Compound; System; Method; Remark; Result
5-layer stack of WS2 in AbA CaC AcA CaC AcA stacking; bottom-up stacking notation, uppercase anions; r²SCAN+rVV10; -; lattice constant a (taken from the isolated layer and kept fixed) 3.173 Å
MoS2 (4 layers, AbA CaC AbA BcB polytype); bottom-up stacking notation, uppercase anions; LDA; not checked against measurements; "lattice constant a (taken from the isolated layer and kept fixed) 3.120 Å; electrostatic potential jump from the vacuum below to the vacuum above -82.9 mV; 2D electric polarization along the upward surface normal -0.734 pC/m"
a stack of α-In2Se3-type Ga2Se3 (fourfold side down), α-In2Se3-type Ga2Se3 (fourfold side up) and α-In2Se3-type Ga2Se3 (fourfold side up) (bottom to top) in AbBcA BaCcB CbAaC stacking; sites lettered from the bottom, anions in capitals; optB86b-vdW; not checked against measurements; lattice constant a (taken from the isolated layer and kept fixed) 3.800 Å
bilayer SnS2 in antiparallel alignment as it slides from the AbC AcB to the AbC BaC configuration; compressive normal stress of 8 GPa across the layers, letters run bottom to top, capital letters denote anions; optB86b-vdW; not checked against measurements; "lattice constant a (taken from the isolated layer and kept fixed) 3.669 Å; change in the electrostatic potential step (top vacuum minus bottom vacuum) -188.3 mV; switchable 2D polarisation (half the magnitude of the change in vertical dipole per unit area) 0.833 pC/m; monolayer 2D elastic constant C11 73.3 N/m; monolayer 2D elastic constant C12 17.4 N/m"